First-principles data

Crystal, Space group, System, Theory, Remark, Result
Bi2Sb2Te3Se3, -, sheet, WC, doubtful: it includes the strain energy of another functional's geometry, mixing enthalpy ΔH_mix with respect to BiSbTe3 and BiSbSe3 in the same 2D structure 16.01 meV per atom
monoclinic ordered Ta2CSe0.5S1.5, Pm, -, rVV10, -, V/N 16.8 Å³/atom
monoclinic ordered Li3PTe3.5Se0.5, Pm, -, BLYP, -, mh* (harmonic average over directions) 0.908 m0
rhombohedral KB2SbO6, R-3, "neutral Li in an interstitial position (Li_i), 40-atom supercell", hybrid DFT (HSE06), -, calculated widest gap in the density of states around EF 3.029 eV; calculated HOMO-LUMO energy gap ΔEHL 1.169 eV; cell spin magnetic moment 1 μB; largest atomic spin magnetic moment 0.208 μB
tetragonal Ir2Zr, I4_1/amd, -, HISS, -, DOS near EF (about ±0.4 eV) 0.409 states/eV per atom
hexagonal SnTi2, P6_3/mmc, "substitutional Zn on the Sn site (Zn_Sn), 1 of 12 replaced", DFT (PBEsol), -, DOS near EF (about ±0.4 eV) 0.964 states/eV per atom
tetragonal ScGeTaO6, P4_2nm, "substitutional Cd on the Sc site (Cd_Sc), 1 of 4 replaced", DFT (r2SCAN), -, lattice parameter a 4.665 Å; c 9.182 Å; mean distance between the dopant and its 6 nearest neighbours 2.211 Å; ΔV/V (per-atom volumes) 1.204 %
trigonal GaSiO3 (10-10) surface, P-31m, film 8.1 angstroms in thickness, vdW-DF2, -, ionisation energy 7.70 eV
tetragonal AlCu2Ta (110) surface, P4mm, film 6.0 angstroms in thickness, DFT (PBEsol), -, DOS near EF (about ±0.2 eV) 0.632 states/eV per atom
hexagonal GaV2C, P6_3/mmc, -, r2SCAN-L, -, DOS near EF (about ±0.4 eV) 0.596 states/eV per atom
Ti3Ni13, P-6m2, -, DFT (r2SCAN), -, DOS near EF (about ±0.4 eV) 0.785 states/eV per atom; spin polarization around the Fermi energy -51.46 %; largest atomic spin magnetic moment 0.943 μB
ZrBrCl, -, "substitutional Se on the Cl site (Se_Cl) in a sheet, with 25% selenium", TM, doubtful, work function 4.66 eV
tetragonal ordered Sn0.5Ge0.5Si2N4, I-4, "neutral Ge-on-Si antisite (Ge_Si), 28-atom supercell", DFT (PBEsol), -, calculated widest gap in the density of states around EF 2.499 eV; calculated HOMO-LUMO energy gap ΔEHL 2.499 eV
monoclinic Ga4In2P5Sb, Cm, "neutral In vacancy (V_In) (next to 4 P), 36-atom cell, μi = μi(pure element)", vdW-DF, doubtful: it includes the strain energy of another functional's geometry, E_f 2.33 eV
wurtzite-stannite HgCu2SiS4, -, "substitutional Au on the Si site (Au_Si), 1 of 4 replaced", DFT (r2SCAN), -, substitution energy E_sub 3.33 eV
monoclinic sodium hexafluoroscandate, P2_1/c, "substitutional H on the F site (H_F) (site 1 of 3), 1 of 24 replaced", SevenNet-0 (machine-learned potential), -, substitution energy E_sub 5.09 eV
monoclinic SnHgS (010) surface, P2_1/m, film 9.9 angstroms in thickness, DFT (r2SCAN), -, calculated min. direct gap 0.560 eV
orthorhombic CuPt6Co5, Cmmm, -, DFT (PBEsol), without LO-TO splitting, top zone-centre optical mode 264 cm-1
RhSn2, I4/mcm, "Hf substituting for Rh, 1 in 8", AM05, -, DOS near EF (about ±0.4 eV) 0.421 states/eV per atom
tetragonal Hf2CN (100) surface, P4/nmm, film 4.8 angstroms in thickness, r2SCAN+SOC, -, DOS near EF (about ±0.2 eV) 0.486 states/eV per atom
tetragonal Pd2Pt2Co (110) surface, I4/mmm, film 3.8 angstroms in thickness, hybrid DFT (HSE06), -, work function 5.17 eV
monoclinic Ti6N, C2/m, "substitutional Hf on the Ti site (Hf_Ti), 1 of 24 replaced", hybrid DFT (HSE06), -, DOS near EF (about ±0.4 eV) 0.484 states/eV per atom
LiBa2CuP2, P-6m2, "(11-20) surface, 6.4 Å film", HLE16, -, ionisation energy 3.39 eV
BaLa2Pt, R-3m, "(11-20) surface, 6.3 Å film", DFT (PBEsol), -, work function 2.79 eV